Formula & Functional & Remark & Result \\
\hline
H interstitial in amorphous In-Ge-O (In:Ge = 5:1) & HSE06 (relaxed in HSE06) & a learned potential made the glass; not checked against measurements; the RPA puts such levels lower in energy; some of its traps are shallow in r2SCAN, and may ionise in a larger cell & standard deviation over sites of the transition level (+1/-1) 0.18 eV; standard deviation over sites of the transition level (+1/-1, after any downhill hop at each charge) 0.18 eV \\
fluorine substituting for oxygen in amorphous gallium zinc oxide with Ga:Zn = 1:2 & DD-PBE0 & a learned potential made the glass; not checked against measurements; some of its traps are shallow in r2SCAN, and may ionise in a larger cell & standard deviation over sites of the transition level (+1/-1) 0.28 eV \\
H interstitial in amorphous In-Mg-O (In:Mg = 5:1) & HISS & a learned potential made the glass; not checked against measurements; some of its traps are shallow in r2SCAN, and may ionise in a larger cell & standard deviation over sites of the transition level (+1/-1) 0.22 eV; standard deviation over sites of the transition level (+1/-1, after any downhill hop at each charge) 0.21 eV \\